First-principles data

Ni3Pd5 in Cmmm / DFT (r2SCAN) / mean net atomic charge of Ni from Bader analysis: 0.31 e / mean net atomic charge of Pd from Bader analysis: -0.19 e
Ag3CuS2 in I41/a / DFT (r2SCAN) / mean net atomic charge of Ag from Bader analysis: 0.36 e / mean net atomic charge of Cu from Bader analysis: 0.39 e / mean net atomic charge of S from Bader analysis: -0.74 e
Ti8C5 in R-3m / DFT (r2SCAN) / mean net atomic charge of Ti from Bader analysis: 1.31 e / mean net atomic charge of C from Bader analysis: -2.10 e
NaMnInF6 in P42nm / r2SCAN+U / mean net atomic charge of Na from Bader analysis: 0.91 e / mean net atomic charge of Mn from Bader analysis: 1.67 e / mean net atomic charge of In from Bader analysis: 2.20 e / mean net atomic charge of F from Bader analysis: -0.80 e
Sr2Zn3In5 in Ibam / DFT (r2SCAN) / mean net atomic charge of Sr from Bader analysis: 1.38 e / mean net atomic charge of Zn from Bader analysis: -0.34 e / mean net atomic charge of In from Bader analysis: -0.35 e
Ti4Ga2AlGe5 in I-4m2 / DFT (r2SCAN) / mean net atomic charge of Ti from Bader analysis: 1.26 e / mean net atomic charge of Ga from Bader analysis: -0.57 e / mean net atomic charge of Al from Bader analysis: 0.96 e / mean net atomic charge of Ge from Bader analysis: -0.97 e
La4Bi2SbSe in P2/m / r2SCAN+rVV10 / mean net atomic charge of La from Bader analysis: 1.57 e / mean net atomic charge of Bi from Bader analysis: -1.58 e / mean net atomic charge of Sb from Bader analysis: -1.67 e / mean net atomic charge of Se from Bader analysis: -1.44 e
ordered Mg0.625Zn0.375 in Cmmm / DFT (r2SCAN) / mean net atomic charge of Mg from Bader analysis: 1.39 e / mean net atomic charge of Zn from Bader analysis: -2.32 e
ZrZn22 in Fd-3m / DFT (r2SCAN) / mean net atomic charge of Zr from Bader analysis: 1.36 e / mean net atomic charge of Zn from Bader analysis: -0.06 e
Ag5Au2Bi in Immm / DFT (r2SCAN) / mean net atomic charge of Ag from Bader analysis: 0.08 e / mean net atomic charge of Au from Bader analysis: -0.35 e / mean net atomic charge of Bi from Bader analysis: 0.32 e
Y2ScB6 in Pbam / DFT (r2SCAN) / mean net atomic charge of Y from Bader analysis: 1.66 e / mean net atomic charge of Sc from Bader analysis: 1.51 e / mean net atomic charge of B from Bader analysis: -0.81 e
Ti3Ni4P4 in Immm / DFT (r2SCAN) / mean net atomic charge of Ti from Bader analysis: 1.46 e / mean net atomic charge of Ni from Bader analysis: -0.06 e / mean net atomic charge of P from Bader analysis: -1.04 e
Sc2PdGa2 in P4/mbm / DFT (r2SCAN) / mean net atomic charge of Sc from Bader analysis: 1.52 e / mean net atomic charge of Pd from Bader analysis: -1.14 e / mean net atomic charge of Ga from Bader analysis: -0.95 e
BaYAu2Ge2 in P-3m1 / DFT (r2SCAN) / mean net atomic charge of Ba from Bader analysis: 1.30 e / mean net atomic charge of Y from Bader analysis: 1.81 e / mean net atomic charge of Au from Bader analysis: -1.07 e / mean net atomic charge of Ge from Bader analysis: -0.48 e
CaAg2Au2 in I4/mmm / DFT (r2SCAN) / mean net atomic charge of Ca from Bader analysis: 1.48 e / mean net atomic charge of Ag from Bader analysis: 0.04 e / mean net atomic charge of Au from Bader analysis: -0.78 e
Y5PtIn2 in Pbam / DFT (r2SCAN) / mean net atomic charge of Y from Bader analysis: 1.47 e / mean net atomic charge of Pt from Bader analysis: -2.89 e / mean net atomic charge of In from Bader analysis: -2.24 e
Ba2Pd4SbAs3 in P-4m2 / DFT (r2SCAN) / mean net atomic charge of Ba from Bader analysis: 1.30 e / mean net atomic charge of Pd from Bader analysis: -0.39 e / mean net atomic charge of Sb from Bader analysis: 0.12 e / mean net atomic charge of As from Bader analysis: -0.39 e
ordered Sn0.75Ge0.25Se in Pmn21 / r2SCAN+rVV10 / mean net atomic charge of Sn from Bader analysis: 0.92 e / mean net atomic charge of Ge from Bader analysis: 0.68 e / mean net atomic charge of Se from Bader analysis: -0.86 e
Sr2Pd3InSn4 in P-4m2 / DFT (r2SCAN) / mean net atomic charge of Sr from Bader analysis: 1.41 e / mean net atomic charge of Pd from Bader analysis: -0.91 e / mean net atomic charge of In from Bader analysis: 0.08 e / mean net atomic charge of Sn from Bader analysis: -0.04 e
YAuS2 in R-3m / r2SCAN+rVV10 / mean net atomic charge of Y from Bader analysis: 2.05 e / mean net atomic charge of Au from Bader analysis: 0.17 e / mean net atomic charge of S from Bader analysis: -1.11 e
Ca2Rh5GaP2 in P4/mbm / DFT (r2SCAN) / mean net atomic charge of Ca from Bader analysis: 1.34 e / mean net atomic charge of Rh from Bader analysis: -0.48 e / mean net atomic charge of Ga from Bader analysis: 0.25 e / mean net atomic charge of P from Bader analysis: -0.27 e
CsCr2ThO8 in P-1 / r2SCAN+U / mean net atomic charge of Cs from Bader analysis: 0.92 e / mean net atomic charge of Cr from Bader analysis: 2.17 e / mean net atomic charge of Th from Bader analysis: 2.86 e / mean net atomic charge of O from Bader analysis: -1.02 e
DyNi4As2 in P42/mnm / DFT (r2SCAN) / mean net atomic charge of Dy from Bader analysis: 1.62 e / mean net atomic charge of Ni from Bader analysis: -0.05 e / mean net atomic charge of As from Bader analysis: -0.71 e
KPbIF2 in Cmcm / DFT (r2SCAN) / mean net atomic charge of K from Bader analysis: 0.87 e / mean net atomic charge of Pb from Bader analysis: 1.46 e / mean net atomic charge of I from Bader analysis: -0.72 e / mean net atomic charge of F from Bader analysis: -0.80 e